Formula & Space group & Case & Method & Remark & Result \\
\hline
zincblende gallium antimonide & F-43m & Ge-for-Sb substitution, [defect] = 1×10²⁰ cm⁻³, q = -1, ignoring scattering from mobile carriers & r2SCAN + T-matrix and Boltzmann transport & this method missed its lab check on dopants that give free carriers; the defect's scattering is probably a little low & LTC at room temperature with a 20 nm boundary MFP 4.20 W/m-K; LTC at room temperature with a 100 nm boundary MFP 9.61 W/m-K; LTC at room temperature with a 1000 nm boundary MFP 20.1 W/m-K \\
β-Si3N4 & P63/m & Sc on Si's site, charge -1, no free-carrier scattering, averaged over directions & PBEsol (partly with r2SCAN force constants) + T-matrix and Boltzmann transport & the same calculation in r2SCAN missed its lab check on dopants that give free carriers; the defect's scattering is probably a little low; this method makes the pure crystal's conductivity far too high & lattice thermal conductivity (LTC) with 1 × 10^17 defects/cm^3 at room temperature 162 W/m-K; phonon thermal conductivity at room temperature and a defect density of 1 × 10¹⁸ cm⁻³ 158 W/m-K; κ$_{lat}$(300 K) at a defect concentration of 1×10¹⁹ cm⁻³ 131 W/m-K; k$_{ph}$ (300 K, defect conc. 1e20 cm⁻³) 67.4 W/m-K \\
hexagonal gallium(III) nitride & - & Si-for-Ga substitution, [defect] = 1×10²⁰ cm⁻³, q = +1, ignoring scattering from mobile carriers & r2SCAN + T-matrix and Boltzmann transport & this method missed its lab check on dopants that give free carriers; the defect's scattering is probably a little low & lattice thermal conductivity perpendicular to the c axis at room temperature 163 W/m-K; c-axis lattice thermal conductivity κ$_{L}$ at room temperature 158 W/m-K \\
diamond-cubic Ge & Fd-3m & P on Ge's site, charge +1, no free-carrier scattering, 1e20 defects/cm³ & PBEsol (partly with r2SCAN force constants) + T-matrix and Boltzmann transport & the same calculation in r2SCAN missed its lab check on dopants that give free carriers; the host's gap nearly or wholly closes in this functional & lattice thermal conductivity κ$_{L}$ at room temperature in the mass-only approximation for defect scattering 46.3 W/m-K; κ$_{lat}$ at room temperature with the defect modeled as a pure force-constant perturbation 46.9 W/m-K \\